LiO6Rh2Sb (space group #149); PBE; density: 5.52 g/cm³; energy above competing phases: 45 meV/atom; cohesive energy: 4.59 eV/atom